First-principles data

According to RPBE//rev-vdW-DF2, the reaction Ru(Me-amd)2(CO)2* → Ru(Me-amd)2(CO)* + CO* on Ru(0001) precovered with 5.0 CH3 per nm² (1.59 nm² cell, Me-amd: N,N'-dimethylacetamidinate) (remark: any barrier to entering the layer is left out) has an apparent activation barrier, referenced to the gas-phase reactant of 2.21 eV.

According to r2SCAN+rVV10//rev-vdW-DF2, the reaction MoHCp(CO)3* → MoHCp(CO)2* + CO* on Mo(110) precovered with 1.7 (Cp) per nm² (slab area 1.75 × 10⁻¹⁴ cm² per cell) (remark: the same calculation in rev-vdW-DF2 missed its lab check on clean surfaces' barriers; an earlier saddle may be higher) has an apparent activation barrier, referenced to the gas-phase reactant of -6.16 eV.

At the RPBE//rev-vdW-DF2 level, the bond-breaking step (CH3)2NNH2* → N(CH3)2* + NH2* on Ir(111) with a pre-adsorbed (Cp) layer of 1.9 nm⁻² (slab area 1.61 × 10⁻¹⁴ cm² per cell) (remark: the layer has a lower arrangement that the search missed; any barrier to entering the layer is left out) shows an apparent activation barrier, referenced to the gas-phase reactant of 0.49 eV.

According to RPBE//rev-vdW-DF2, the reaction Rh(acac)(cod)* → Rh(cyclo[CH2CH2CHCHCH2CHCHCH])(acac)* + H* on Rh(211) precovered with 11.2 B per nm² (1.78 nm² cell, acac: acetylacetonate, cod: 1,5-cyclooctadiene) (remark: the barrier may be far too high, as the path may not begin at the reactant's lowest pose) has an apparent activation barrier, referenced to the gas-phase reactant of 1.60 eV.